First-principles data

Task: estimate the RPBE//rev-vdW-DF2 result for the surface reaction CH3C(CH3)N_ads → CH3C(CH2)N_ads + H_ads on single-crystal Mo(110).
Answer: activation energy from the adsorbed reactant 0.67 eV

Task: estimate the optB88-vdW//rev-vdW-DF2 result for the reaction Ru(C6H6)(tmm)* → Ru(CH2C(CH)CH2)(C6H6)* + H* on Ru(0001) precovered with 12.6 O per nm² (1.59 nm² cell, tmm: trimethylenemethane) (remark: the same calculation in rev-vdW-DF2 missed its lab check on clean surfaces' barriers; includes a transfer of charge that depends on the cell, and is probably overstated; the barrier may be too low, as DFT didn't follow the whole path).
Answer: activation energy from the adsorbed reactant 1.32 eV